| Crystal | Symmetry | Method | Mean interband ε2 from 800 to 2500 nm |
|---|---|---|---|
| Sr2Cu2Sn3 | Cmcm | r2SCAN meta-GGA | 16 |